Simulation summary

Cr3Ge (Pm-3n), -4.5% biaxial strain in the (111) plane by r²SCAN (remark: without LO-TO splitting) → highest optical phonon frequency at Γ 371 cm^-1
InSCl (R3m, no. 160) by rev-vdW-DF2 (remark: without LO-TO splitting) → highest optical phonon frequency at Γ 340 cm^-1
rock salt InTe, +2.4% equibiaxial strain in (111), other strain components zero by HSE (remark: without LO-TO splitting) → highest optical phonon frequency at Γ 67 cm^-1
D022 VAl3 (I4/mmm, no. 139), (110) biaxial strain, ε = +1% by r²SCAN (remark: without LO-TO splitting) → highest optical phonon frequency at Γ 405 cm^-1